Simulation summary

Q: What does GGA-PBEsol give for a 2D form of GaS (in the GaSe lattice)?
A: The lowest optical phonon at the zone centre (negative if imaginary) is 67.69 cm⁻¹.

Task: estimate the PET-OMat-S (machine-learned potential) result for K8SeS3 (#221).
Answer: shear modulus (Hill average) 8.49 GPa, Young's modulus (Hill average) 21.73 GPa, elastic constant C11 30.46 GPa, elastic constant C12 9.54 GPa, elastic constant C44 7.38 GPa and Poisson's ratio (Hill average) 0.281

Q: What does PBE+D3(BJ) give for B2NP (Pmm2)?
A: The hole mass (harmonic mean over directions) is 0.537 m_e.

Q: What does GW (G0W0 from PBE) give for ZnMg2O3 (#164) (under uniaxial strain of -3.6% in the [0001] direction)?
A: The calculated smallest direct gap is 5.073 eV.

Task: estimate the PET-OMat-S (machine-learned potential) result for BiV6Sb (#187) (remark: without LO-TO splitting).
Answer: highest zone-center phonon 278 cm-1

Q: What does GGA-PBE give for Na3H6VO7 (#146)?
A: The calculated smallest direct gap is 3.918 eV.

Experiment gives unstrained InCuSe2 (chalcopyrite, I-42d) a band gap of 1.0 eV (298 K).
Task: estimate the HSE result for InCuSe2 (#115) (under uniaxial strain of +3% in the [001] direction).
Answer: calculated smallest direct gap 0.569 eV

Q: What does WC+SOC give for Ru2LaGe2 (#139)?
A: The density of states within about 0.2 eV of the Fermi level is 0.484 states/eV per atom.

Q: What does LAK give for beta-SnSe?
A: The electron effective mass is 0.21 m_e.

Q: What does PET-OMat-S (machine-learned potential) give for SnPbSSe (#25) (-2.25% (001) biaxial strain) (remark: without LO-TO splitting)?
A: The highest zone-center phonon is 167 cm-1.

Q: What does MACE-MPA-0 (machine-learned potential) give for NbTaY2O8 (#30) (remark: without LO-TO splitting)?
A: The highest zone-center phonon is 805 cm-1.

Q: What does GGA-PBE give for Pt8Ge3Si5 (Pm) (-0.5% biaxial strain in the (001) plane)?
A: The density of states within about 0.4 eV of the Fermi level is 0.275 states/eV per atom, the energy relative to the unstrained cell is 0.736 meV/atom and the mean in-plane stress, positive in tension is -1.187 GPa.

Q: What does r2SCAN+rVV10 give for Sn2S2SeTe (#156) (P3m1 ordered phase, 30% dissimilar pairs)?
A: The density of states within about 0.4 eV of the Fermi level is 0.213 states/eV per atom.

Q: What does GGA-PBEsol give for Al4In2N5P (#156) (+0.5% (0001) biaxial strain)?
A: The calculated band gap is 0.0 eV.

Q: What does GGA-PBEsol give for a sheet of Re2Se3S (+1.5% biaxial strain in its plane)?
A: The mean distance to the nearest neighbour is 2.428 Å, the height between the outermost atoms is 3.567 Å, the shortest distance from Se to its first shell of neighbours is 2.429 Å and the longest distance from Se to its first shell of neighbours is 2.638 Å.

Q: What does PBE+U give for W2GdCsO8 (#15)?
A: The largest spin moment on one atom is 6.840 μB.

In the lab, unstrained PtSi (B31, Pnma) shows a band gap of 0 eV (a metal, no gap).
Task: estimate the revPBE result for orthorhombic PtSi (under uniaxial strain of +2% in the [001] direction).
Answer: calculated band gap 0.0 eV

Q: What does GGA-PBE give for 2H β-CuCNS?
A: The formation energy is 0.1 eV/atom.

Q: What does r²SCAN give for a 2D form of GaTe (in-plane εxx = εyy = +0.75%)?
A: The electron affinity is 3.7 eV.

Q: What does PBE+U give for V2Cs4O7 (#194)?
A: The magnetic moment is 0.0 μB/atom.

Task: estimate the GGA-PBE result for RuNiBi2 (P-3m1) (+1.6% biaxial strain in the (0001) plane).
Answer: density of states within about 0.2 eV of the Fermi level 0.769 states/eV per atom, energy relative to the unstrained cell 4.700 meV/atom and mean in-plane stress, positive in tension 2.290 GPa

Q: What does GGA-PBE give for Ti3HfSe8 (#215) (remark: doubtful: it includes the strain energy of another functional's geometry)?
A: The formation energy is -0.9 eV/atom.

Task: estimate the PET-OMat-S (machine-learned potential) result for half-Heusler NiScSb (#216).
Answer: volume 19 Å³/atom

Task: estimate the LDA result for LaFe2AsN (Cmcm).
Answer: density of states within about 0.2 eV of the Fermi level 0.584 states/eV per atom

Task: estimate the GGA-PBEsol result for Cd3ZnS4 (P-43m) (-1% biaxial strain in the (001) plane).
Answer: density 4.778 g/cm³, mean distance to the nearest neighbour 2.401 Å, shortest distance from Zn to its first shell of neighbours 2.335 Å, longest distance from Zn to its first shell of neighbours 2.335 Å and strain normal to the (001) plane 1.394 %

Q: What does MACE-MPA-0 (machine-learned potential) give for CuCdO2 (P3m1)?
A: The lowest optical phonon at the zone centre (negative if imaginary) is 48.10 cm⁻¹.

Task: estimate the GGA-PBEsol result for AlCo4Ti (#216).
Answer: density of states within about 0.2 eV of the Fermi level 1.118 states/eV per atom

Q: What does HSE06@PBE give for LaSrRbTeO6 (#216) (ε_biax = +1.6% in the (111) plane, all other strains zero) (remark: doubtful: the cells may differ in a second way, such as a distortion that only some of them made, so their differences needn't come from the stated change)?
A: The calculated smallest direct gap is 4.593 eV.

Q: What does GGA-PBEsol give for MoWN2 (#164) (+1% (0001) biaxial strain)?
A: The lattice constant a is 2.860 Å, the lattice constant c is 5.660 Å, the density is 12.75 g/cm³, the mean distance to the nearest neighbour is 2.172 Å, the shortest distance from N to its first shell of neighbours is 2.169 Å and the longest distance from N to its first shell of neighbours is 2.180 Å.

Q: What does PBE+D3(BJ) give for orthorhombic Ca2Si (+5.4% [100]/[010] shear strain)?
A: The energy relative to the unstrained cell is 8.851 meV/atom and the shear stress is 1.946 GPa.

Q: What does GGA-PBEsol give for Li2GeO3 (Cmc21)?
A: The electron effective mass is 0.52 m_e.

Q: What does PW91 give for AlInO3 (#8) (under uniaxial strain of -1.5% in the [001] direction)?
A: The calculated band gap is 1.6 eV.